gaseous ZnEt(vinyl) (name: ethyl(vinyl)zinc) was studied in binary-encounter-Bethe (BEB) theory on Hartree-Fock orbitals with an ωB97M-V threshold (remark: not checked against measurements), where its Maxwellian-averaged ionization rate coefficient at an electron temperature of 2 eV equals 4.4e-16 m³/s, its Maxwellian-averaged ionization rate coefficient at an electron temperature of 3 eV equals 3.2e-15 m³/s, its Maxwellian-averaged ionization rate coefficient at an electron temperature of 5 eV equals 1.9e-14 m³/s and its Maxwellian-averaged ionization rate coefficient at an electron temperature of 10 eV equals 9.6e-14 m³/s.

gaseous GaHMeCl (name: chlorohydrido(methyl)gallium) was studied in binary-encounter-Bethe (BEB) theory on Hartree-Fock orbitals with an ωB97M-V threshold (remark: not checked against measurements), where its Maxwellian-averaged ionization rate coefficient at an electron temperature of 2 eV equals 1.8e-16 m³/s, its Maxwellian-averaged ionization rate coefficient at an electron temperature of 3 eV equals 1.7e-15 m³/s, its Maxwellian-averaged ionization rate coefficient at an electron temperature of 5 eV equals 1.2e-14 m³/s and its Maxwellian-averaged ionization rate coefficient at an electron temperature of 10 eV equals 6.5e-14 m³/s.

gaseous Al(OAc)3 (name: tris(acetato)aluminium) was studied in binary-encounter-Bethe (BEB) theory on Hartree-Fock orbitals with an ωB97M-V threshold (remark: not checked against measurements), where its Maxwellian-averaged ionization rate coefficient at an electron temperature of 2 eV equals 1.6e-16 m³/s, its Maxwellian-averaged ionization rate coefficient at an electron temperature of 3 eV equals 1.9e-15 m³/s, its Maxwellian-averaged ionization rate coefficient at an electron temperature of 5 eV equals 1.7e-14 m³/s and its Maxwellian-averaged ionization rate coefficient at an electron temperature of 10 eV equals 1.1e-13 m³/s.

gaseous NbCl5(NH3) (name: amminepentachloroniobium) was studied in binary-encounter-Bethe (BEB) theory on Hartree-Fock orbitals with an ωB97M-V threshold (remark: not checked against measurements; Hartree-Fock's electronic state may differ from DFT's), where its Maxwellian-averaged ionization rate coefficient at an electron temperature of 2 eV equals 3e-16 m³/s, its Maxwellian-averaged ionization rate coefficient at an electron temperature of 3 eV equals 3.2e-15 m³/s, its Maxwellian-averaged ionization rate coefficient at an electron temperature of 5 eV equals 2.5e-14 m³/s and its Maxwellian-averaged ionization rate coefficient at an electron temperature of 10 eV equals 1.4e-13 m³/s.

Within binary-encounter-Bethe (BEB) theory on Hartree-Fock orbitals with an ωB97M-V threshold, gaseous LaOBr (name: bromooxolanthanum) (remark: not checked against measurements; Hartree-Fock's electronic state may differ from DFT's) is found to have a Maxwellian-averaged ionization rate coefficient at an electron temperature of 2 eV of 5.8e-16 m³/s, a Maxwellian-averaged ionization rate coefficient at an electron temperature of 3 eV of 4.1e-15 m³/s, a Maxwellian-averaged ionization rate coefficient at an electron temperature of 5 eV of 2.2e-14 m³/s and a Maxwellian-averaged ionization rate coefficient at an electron temperature of 10 eV of 9.7e-14 m³/s.

Within binary-encounter-Bethe (BEB) theory on Hartree-Fock orbitals with an ωB97M-V threshold, gaseous ReO2(OMe) (name: methoxodioxorhenium) (remark: not checked against measurements; Hartree-Fock's electronic state may differ from DFT's) is found to have a Maxwellian-averaged ionization rate coefficient at an electron temperature of 2 eV of 1.8e-16 m³/s, a Maxwellian-averaged ionization rate coefficient at an electron temperature of 3 eV of 1.5e-15 m³/s, a Maxwellian-averaged ionization rate coefficient at an electron temperature of 5 eV of 1e-14 m³/s and a Maxwellian-averaged ionization rate coefficient at an electron temperature of 10 eV of 6.1e-14 m³/s.

Within binary-encounter-Bethe (BEB) theory on Hartree-Fock orbitals with an ωB97M-V threshold, gaseous SnOI2 (name: diiodooxotin) (remark: not checked against measurements) is found to have a Maxwellian-averaged ionization rate coefficient at an electron temperature of 2 eV of 5.5e-16 m³/s, a Maxwellian-averaged ionization rate coefficient at an electron temperature of 3 eV of 4.3e-15 m³/s, a Maxwellian-averaged ionization rate coefficient at an electron temperature of 5 eV of 2.6e-14 m³/s and a Maxwellian-averaged ionization rate coefficient at an electron temperature of 10 eV of 1.2e-13 m³/s.

Within binary-encounter-Bethe (BEB) theory on Hartree-Fock orbitals with an ωB97M-V threshold, gaseous MnBr2 (name: manganese dibromide) (remark: not checked against measurements; its ionization threshold is unsure; Hartree-Fock's electronic state may differ from DFT's) is found to have a Maxwellian-averaged ionization rate coefficient at an electron temperature of 2 eV of 3.5e-16 m³/s, a Maxwellian-averaged ionization rate coefficient at an electron temperature of 3 eV of 3e-15 m³/s, a Maxwellian-averaged ionization rate coefficient at an electron temperature of 5 eV of 1.9e-14 m³/s and a Maxwellian-averaged ionization rate coefficient at an electron temperature of 10 eV of 9e-14 m³/s.

gaseous WCl5 (name: tungsten pentachloride) was studied in binary-encounter-Bethe (BEB) theory on Hartree-Fock orbitals with an ωB97M-V threshold (remark: not checked against measurements; Hartree-Fock's electronic state may differ from DFT's), where its Maxwellian-averaged ionization rate coefficient at an electron temperature of 2 eV equals 2.7e-16 m³/s, its Maxwellian-averaged ionization rate coefficient at an electron temperature of 3 eV equals 2.7e-15 m³/s, its Maxwellian-averaged ionization rate coefficient at an electron temperature of 5 eV equals 2.1e-14 m³/s and its Maxwellian-averaged ionization rate coefficient at an electron temperature of 10 eV equals 1.2e-13 m³/s.

gaseous Mo(NtBu)2Me2 (name: bis(tert-butylimido)dimethylmolybdenum) was studied in binary-encounter-Bethe (BEB) theory on Hartree-Fock orbitals with an ωB97M-V threshold (remark: not checked against measurements; Hartree-Fock's electronic state may differ from DFT's), where its Maxwellian-averaged ionization rate coefficient at an electron temperature of 2 eV equals 7.6e-16 m³/s, its Maxwellian-averaged ionization rate coefficient at an electron temperature of 3 eV equals 6.1e-15 m³/s, its Maxwellian-averaged ionization rate coefficient at an electron temperature of 5 eV equals 4.2e-14 m³/s and its Maxwellian-averaged ionization rate coefficient at an electron temperature of 10 eV equals 2.3e-13 m³/s.

gaseous RuCl3(OH) (name: trichloro(hydroxo)ruthenium) was studied in binary-encounter-Bethe (BEB) theory on Hartree-Fock orbitals with an ωB97M-V threshold (remark: not checked against measurements; Hartree-Fock's electronic state may differ from DFT's), where its Maxwellian-averaged ionization rate coefficient at an electron temperature of 2 eV equals 2.3e-16 m³/s, its Maxwellian-averaged ionization rate coefficient at an electron temperature of 3 eV equals 2.2e-15 m³/s, its Maxwellian-averaged ionization rate coefficient at an electron temperature of 5 eV equals 1.6e-14 m³/s and its Maxwellian-averaged ionization rate coefficient at an electron temperature of 10 eV equals 9.2e-14 m³/s.

gaseous SnClI2 (name: chlorodiiodotin) was studied in binary-encounter-Bethe (BEB) theory on Hartree-Fock orbitals with an ωB97M-V threshold (remark: not checked against measurements), where its Maxwellian-averaged ionization rate coefficient at an electron temperature of 2 eV equals 7.3e-16 m³/s, its Maxwellian-averaged ionization rate coefficient at an electron temperature of 3 eV equals 5.5e-15 m³/s, its Maxwellian-averaged ionization rate coefficient at an electron temperature of 5 eV equals 3.2e-14 m³/s and its Maxwellian-averaged ionization rate coefficient at an electron temperature of 10 eV equals 1.5e-13 m³/s.

gaseous Ge(SiH3) (name: (silyl)germanium) was studied in binary-encounter-Bethe (BEB) theory on Hartree-Fock orbitals with an ωB97M-V threshold (remark: not checked against measurements), where its Maxwellian-averaged ionization rate coefficient at an electron temperature of 2 eV equals 9.4e-16 m³/s, its Maxwellian-averaged ionization rate coefficient at an electron temperature of 3 eV equals 5.1e-15 m³/s, its Maxwellian-averaged ionization rate coefficient at an electron temperature of 5 eV equals 2.3e-14 m³/s and its Maxwellian-averaged ionization rate coefficient at an electron temperature of 10 eV equals 9e-14 m³/s.

Within binary-encounter-Bethe (BEB) theory on Hartree-Fock orbitals with an ωB97M-V threshold, gaseous C5F12 (name: perfluoropentane) (remark: not checked against measurements; its ionization threshold is unsure) is found to have a Maxwellian-averaged ionization rate coefficient at an electron temperature of 2 eV of 1.8e-17 m³/s, a Maxwellian-averaged ionization rate coefficient at an electron temperature of 3 eV of 3.2e-16 m³/s, a Maxwellian-averaged ionization rate coefficient at an electron temperature of 5 eV of 4.7e-15 m³/s and a Maxwellian-averaged ionization rate coefficient at an electron temperature of 10 eV of 4.9e-14 m³/s.

Within binary-encounter-Bethe (BEB) theory on Hartree-Fock orbitals with an ωB97M-V threshold, gaseous CCl (name: chloromethylidyne radical) (remark: not checked against measurements) is found to have a Maxwellian-averaged ionization rate coefficient at an electron temperature of 2 eV of 1.3e-16 m³/s, a Maxwellian-averaged ionization rate coefficient at an electron temperature of 3 eV of 9.9e-16 m³/s, a Maxwellian-averaged ionization rate coefficient at an electron temperature of 5 eV of 6.4e-15 m³/s and a Maxwellian-averaged ionization rate coefficient at an electron temperature of 10 eV of 3.3e-14 m³/s.

Within binary-encounter-Bethe (BEB) theory on Hartree-Fock orbitals with an ωB97M-V threshold, gaseous RhCp(CO)(PMe3) (name: carbonyl(cyclopentadienyl)(trimethylphosphine)rhodium) (remark: not checked against measurements; Hartree-Fock's electronic state may differ from DFT's) is found to have a Maxwellian-averaged ionization rate coefficient at an electron temperature of 2 eV of 1.6e-15 m³/s, a Maxwellian-averaged ionization rate coefficient at an electron temperature of 3 eV of 8.8e-15 m³/s, a Maxwellian-averaged ionization rate coefficient at an electron temperature of 5 eV of 4.6e-14 m³/s and a Maxwellian-averaged ionization rate coefficient at an electron temperature of 10 eV of 2.2e-13 m³/s.

gaseous MoCl5(NHtBu) (name: (tert-butylamido)pentachloromolybdenum) was studied in binary-encounter-Bethe (BEB) theory on Hartree-Fock orbitals with an ωB97M-V threshold (remark: not checked against measurements; Hartree-Fock's electronic state may differ from DFT's), where its Maxwellian-averaged ionization rate coefficient at an electron temperature of 2 eV equals 4.4e-16 m³/s, its Maxwellian-averaged ionization rate coefficient at an electron temperature of 3 eV equals 4.5e-15 m³/s, its Maxwellian-averaged ionization rate coefficient at an electron temperature of 5 eV equals 3.4e-14 m³/s and its Maxwellian-averaged ionization rate coefficient at an electron temperature of 10 eV equals 2e-13 m³/s.

gaseous SnBr4 (name: tin tetrabromide) was studied in binary-encounter-Bethe (BEB) theory on Hartree-Fock orbitals with an ωB97M-V threshold (remark: not checked against measurements), where its Maxwellian-averaged ionization rate coefficient at an electron temperature of 2 eV equals 4.5e-16 m³/s, its Maxwellian-averaged ionization rate coefficient at an electron temperature of 3 eV equals 4.2e-15 m³/s, its Maxwellian-averaged ionization rate coefficient at an electron temperature of 5 eV equals 2.8e-14 m³/s and its Maxwellian-averaged ionization rate coefficient at an electron temperature of 10 eV equals 1.4e-13 m³/s.

gaseous GaMe2(nPr) (name: dimethyl(propyl)gallium) was studied in binary-encounter-Bethe (BEB) theory on Hartree-Fock orbitals with an ωB97M-V threshold (remark: not checked against measurements), where its Maxwellian-averaged ionization rate coefficient at an electron temperature of 2 eV equals 3.9e-16 m³/s, its Maxwellian-averaged ionization rate coefficient at an electron temperature of 3 eV equals 3.2e-15 m³/s, its Maxwellian-averaged ionization rate coefficient at an electron temperature of 5 eV equals 2.2e-14 m³/s and its Maxwellian-averaged ionization rate coefficient at an electron temperature of 10 eV equals 1.2e-13 m³/s.

Within binary-encounter-Bethe (BEB) theory on Hartree-Fock orbitals with an ωB97M-V threshold, gaseous CaF2 (name: calcium difluoride) (remark: not checked against measurements) is found to have a Maxwellian-averaged ionization rate coefficient at an electron temperature of 2 eV of 6.4e-17 m³/s, a Maxwellian-averaged ionization rate coefficient at an electron temperature of 3 eV of 6.9e-16 m³/s, a Maxwellian-averaged ionization rate coefficient at an electron temperature of 5 eV of 5.3e-15 m³/s and a Maxwellian-averaged ionization rate coefficient at an electron temperature of 10 eV of 3.1e-14 m³/s.

gaseous InMe(NMe2) (name: (dimethylamido)(methyl)indium) was studied in binary-encounter-Bethe (BEB) theory on Hartree-Fock orbitals with an ωB97M-V threshold (remark: not checked against measurements), where its Maxwellian-averaged ionization rate coefficient at an electron temperature of 2 eV equals 8.4e-16 m³/s, its Maxwellian-averaged ionization rate coefficient at an electron temperature of 3 eV equals 4.8e-15 m³/s, its Maxwellian-averaged ionization rate coefficient at an electron temperature of 5 eV equals 2.5e-14 m³/s and its Maxwellian-averaged ionization rate coefficient at an electron temperature of 10 eV equals 1.1e-13 m³/s.

Within binary-encounter-Bethe (BEB) theory on Hartree-Fock orbitals with an ωB97M-V threshold, gaseous W(CO)4(NH3) (name: amminetetracarbonyltungsten) (remark: not checked against measurements; Hartree-Fock's electronic state may differ from DFT's) is found to have a Maxwellian-averaged ionization rate coefficient at an electron temperature of 2 eV of 1.4e-15 m³/s, a Maxwellian-averaged ionization rate coefficient at an electron temperature of 3 eV of 7.1e-15 m³/s, a Maxwellian-averaged ionization rate coefficient at an electron temperature of 5 eV of 3.2e-14 m³/s and a Maxwellian-averaged ionization rate coefficient at an electron temperature of 10 eV of 1.4e-13 m³/s.

gaseous Zr(allyl)Cl3 (name: (allyl)trichlorozirconium) was studied in binary-encounter-Bethe (BEB) theory on Hartree-Fock orbitals with an ωB97M-V threshold (remark: not checked against measurements; Hartree-Fock's electronic state may differ from DFT's), where its Maxwellian-averaged ionization rate coefficient at an electron temperature of 2 eV equals 4e-16 m³/s, its Maxwellian-averaged ionization rate coefficient at an electron temperature of 3 eV equals 3.5e-15 m³/s, its Maxwellian-averaged ionization rate coefficient at an electron temperature of 5 eV equals 2.4e-14 m³/s and its Maxwellian-averaged ionization rate coefficient at an electron temperature of 10 eV equals 1.3e-13 m³/s.

gaseous AlMeI2 (name: diiodo(methyl)aluminium) was studied in binary-encounter-Bethe (BEB) theory on Hartree-Fock orbitals with an ωB97M-V threshold (remark: not checked against measurements), where its Maxwellian-averaged ionization rate coefficient at an electron temperature of 2 eV equals 7.1e-16 m³/s, its Maxwellian-averaged ionization rate coefficient at an electron temperature of 3 eV equals 5.4e-15 m³/s, its Maxwellian-averaged ionization rate coefficient at an electron temperature of 5 eV equals 3.1e-14 m³/s and its Maxwellian-averaged ionization rate coefficient at an electron temperature of 10 eV equals 1.4e-13 m³/s.